Simulation summary

SiO2 on the polar planes of GaN, O vacancy with added F (charge 0; spin moment 1 μB; 1.0 Å into the amorphous SiO2 from the interface at the Ga face (0001) of GaN; nearest its centre are F at 0.0 Å, Si at 1.7 Å and Ga at 2.1 Å) in a stack by PBEsol on HSE06 geometries (remark: atoms' shifts narrowly missed their lab check; one small model of the interface) -> defect-induced initial-state ΔE_B(N 1s) for one atom at a distance of 3.0 Å from the defect center 0.06 eV, defect-induced initial-state ΔE_B(O 1s) for one atom at a distance of 3.2 Å from the defect center 0.06 eV, defect-induced initial-state ΔE_B(Ga 2p) for one atom at a distance of 3.3 Å from the defect center 0.01 eV, defect-induced initial-state ΔE_B(Si 2p) for one atom at a distance of 3.5 Å from the defect center 0.11 eV, defect-induced initial-state ΔE_B(Ga 2p) for one atom at a distance of 3.5 Å from the defect center 0.23 eV, defect-induced initial-state ΔE_B(N 1s) for one atom at a distance of 3.5 Å from the defect center 0.09 eV
Si3N4 on the polar planes of GaN, N dangling bond (backed by two Si and one Ga) (charge 0; spin moment 1 μB; 1.1 Å into the amorphous Si3N4 from the interface at the Ga face (0001) of GaN; nearest its centre are N at 0.0 Å, Si at 1.8 Å and Si at 1.8 Å) in a stack by PBEsol on HSE06 geometries (remark: atoms' shifts narrowly missed their lab check; one small model of the interface) -> defect-induced initial-state ΔE_B(N 1s) for one atom at a distance of 0.0 Å from the defect center 0.14 eV, defect-induced Si 2p core-level binding energy shift (initial-state approximation, mean of 2 atoms at 1.8 Å from the defect centre) -0.12 eV, defect-induced initial-state ΔE_B(Ga 2p) for one atom at a distance of 2.0 Å from the defect center -0.09 eV, defect-induced initial-state ΔE_B(N 1s) for one atom at a distance of 2.5 Å from the defect center 0.32 eV, defect-induced initial-state ΔE_B(N 1s) for one atom at a distance of 2.6 Å from the defect center 0.18 eV, defect-induced initial-state ΔE_B(N 1s) for one atom at a distance of 2.7 Å from the defect center 0.08 eV
SiO2 over Si3N4, N dangling bond (backed by two Si) (charge +1; spin moment 2 μB; 4.5 Å into the amorphous Si3N4 from the interface; nearest its centre are N at 0.0 Å, Si at 1.7 Å and Si at 1.7 Å) in a stack by PBEsol on HSE06 geometries (remark: atoms' shifts narrowly missed their lab check; one small model of the interface; its carriers may lie in a trap of the stack's own; this charge may be bound only by the small cell) -> change in N 1s binding energy on introducing the defect (initial-state model, single-atom value, 2nd highest among 3 kinds of site 2.9 Å from the defect centre) 0.38 eV, initial-state contribution to the defect-induced N 1s binding-energy shift ΔE_B of an individual atom 2.9 Å from the defect center (algebraically largest of 3 distinct shifts at that distance) 0.48 eV, defect-induced initial-state ΔE_B(Si 2p) for one atom at a distance of 3.0 Å from the defect center 0.73 eV, defect-induced initial-state ΔE_B(Si 2p) for one atom at a distance of 3.1 Å from the defect center 0.29 eV, initial-state ΔBE(N 1s) due to the defect (single atom, lower ΔBE of 2 site types 3.1 Å from defect center) 0.40 eV, defect-induced N 1s XPS binding energy shift in the initial-state approximation for the one atom of the higher-valued of 2 types located 3.1 Å from the center of the defect 0.47 eV